Calculated properties

## ordered Ba0.5Ca0.5Te [R-3m, rhombohedral]
r2SCAN with spin–orbit coupling results
undoped Seebeck coefficient α at 900 K (scattering rate ∝ DOS): -98 μV/K

## lead(II,IV) oxide [Pbam, orthorhombic]
r²SCAN results
dominant Raman mode frequency: 320 cm⁻¹
percentage of the total Raman spectral area in the strongest line: 31
Raman efficiency (strongest line): 1400 ×10⁻⁹ per cm per sr
total Raman scattering efficiency: 4600 ×10⁻⁹ per cm per sr
mean ε∞: 5.91